First-principles data

Sc2S3 (space group Fddd) by G₀W₀@r2SCAN, before the exciton => calculated G₀W₀ quasiparticle gap (excitonic effects neglected) 2.50 eV
Ti3SnB (space group Pm-3m) by DFT-r2SCAN => cell volume per atom 15.9 Å³ per atom
MnCuAl2 (space group I4/mmm), (114) surface by DFT-r2SCAN => WF 4.14 eV
tetragonal Ni4PdPt3 (space group #99) by DFT-r2SCAN => bulk modulus K 224 GPa
beta-Ag2MoO4, neutral V_O center by DFT-r2SCAN => vacancy-induced Δμ_tot 0.00 Bohr magnetons
rhombohedral Sr2N (space group #166), ISPIN = 1 by DFT-r2SCAN => density 3.52 g/cc, E_coh 3.48 eV atom⁻¹, total density of states (TDOS) at E_F 0.289 per eV per atom [observed: Sr2N (R-3m): density = 3.547 g/cm³ (X-ray)]
triclinic Hg8Cd7VTe8S8 (space group #1) by r2SCAN+rVV10 => cell volume per atom 29.4 Å³ per atom
trigonal BaCoTeO6 (space group #149) by r2SCANh (remark: the magnetic order is undecided) => magnetic moment 0.00 Bohr magnetons per atom
Pd5AgSn3 (space group P63/mcm), (11-20) surface by RPBE => surface energy 0.82 J m⁻²
higher manganese silicide Mn4Si7, Be_i center by DFT-r2SCAN => effective volume of one added beryllium atom 8.3 Å³, Δμ_tot of the cell upon incorporation of a single Be atom 0.18 Bohr magnetons
orthorhombic SrB4S7(011) surface (space group #31) by DFT-r2SCAN (remark: may be polar) => surface energy 0.54 J m⁻²
trigonal ordered CdTe0.2Se0.8 (space group #156), As_i center by the study of a defect (r2SCAN+rVV10, against HSE06's band edges) => defect formation energy at mid-gap under the most favorable growth conditions 2.13 eV, interstitial E_f at E_F = E_g/2 (elemental chemical potential) 2.13 eV
Ge5Te6 (space group R-3m), (0001) surface by DFT-r2SCAN => WF 4.93 eV
rhombohedral LaZr4S8 (space group #166), neutral V_S center, S-rich regime by DFT-r2SCAN => formation enthalpy 3.85 eV
orthorhombic Mg2InSbN4 (space group #31) by DFT-HSE06 => calculated smallest direct band-gap energy E_g,dir 2.28 eV
rhombohedral BaCo(0001) surface (space group #166) by r2SCAN+rVV10 => WF 2.85 eV